Computed values

formula, theory, remark, result
magnesium sulfide (100) (Fm-3m) with a tungsten carbide (10-10) (P-6m2) overlayer, r²SCAN+rVV10, -, shortest nearest-neighbour distance across the interface 1.87 Å; dipole-induced potential shift at the interface 1.53 eV
C49-TiSi2/Ga2AsP (110), r²SCAN with HSE06 band edges, this method failed a lab check: a barrier's change between two contacts on one III–V crystal; this method failed a lab check: a barrier's change between two nitrides or other such compounds on Si or Ge, electron injection barrier 1.03 eV; hole injection barrier 0.774 eV